orthorhombic Li₃Co₄Ni₃Ga₈ (No. 65) | DFT-r2SCAN | ρ: 7.48 g/cm³ | decomposition energy (negative if stable): 47 meV/atom | cohesive energy: 3.62 eV atom⁻¹ | DOS at the Fermi level: 0.48 per eV per atom
trigonal WSb₂F (No. 147) | r2SCAN+rVV10 | net magnetic moment μ: 0.00 Bohr magnetons per atom
orthorhombic Ti₅W₃In₂ (No. 47) | DFT-r2SCAN | volume per atom: 17.2 A^3/atom
FeCoGe2 (P-3m1) | DFT-r2SCAN | site magnetic moment (max.): 2.52 Bohr magnetons | magnetization: 0.00 T | magnitude of the spin polarization at the Fermi level: 0.00 % | energy by which FM order is favored over the best competing order: -5 meV per magnetic atom
ScNbF7 (I4/mmm) | r2SCAN+rVV10 | net magnetic moment μ: 0.00 Bohr magnetons per atom
rhombohedral Mg₂SeBr₂ (No. 166) | the RPA on formation and cohesion (on r2SCAN's orbitals) | RPA-calculated E_form: -1.68 eV atom⁻¹ | RPA atomization energy per atom: 3.17 eV atom⁻¹
ScRhCu2 (P63mc) | DFT-r2SCAN | enthalpy of formation: -0.34 eV atom⁻¹
Ca4P2Se (Cc) | DFT-r2SCAN | volume per atom: 24.1 A^3/atom
trigonal Y₂TiAl (No. 143) | DFT-r2SCAN | enthalpy of formation: -0.20 eV atom⁻¹
tetragonal Zr₈CoPd₆Au₂Pb₈ (No. 111) | DFT-PBEsol | enthalpy of formation: -0.42 eV atom⁻¹
Zr3Mo2Co2Si2 (P4/nmm) | DFT-r2SCAN | net magnetic moment μ: 0.00 Bohr magnetons per atom
rhombohedral Sr₃(AsO₄)₂ (No. 166) | r2SCAN+rVV10 | B0: 97 GPa
tetragonal Nb₉O₁₄ (No. 99) | DFT-r2SCAN | net magnetic moment μ: 0.00 Bohr magnetons per atom
rhombohedral NiZnAsBr (No. 166) | r2SCAN+rVV10 | net magnetic moment μ: 0.00 Bohr magnetons per atom
Fe2GeO5 (P2/m) | DFT-HSE06 | calculated energy band gap: 2.09 eV
Mg2Zn2SiN4 (Pbca) | DFT-r2SCAN | net magnetic moment μ: 0.00 Bohr magnetons per atom